First-principles data

Calculations on LuPtH (#194) with r2SCAN+rVV10 yield a bulk modulus B of 112 GPa.

With DFT (r2SCAN), we obtain for Mo2Si (#180) a magnetic moment of 0.00 μB/atom.